First-principles data

Within r²SCAN, Si on the Ta site at the (10-12) twin boundary in WC-type TaN (one solute atom per 0.69 nm²) (remark: not checked against measurements) is found to have a lowest segregation energy, referenced to a substitutional site in bulk TaN (negative values favour segregation) of -1.99 eV.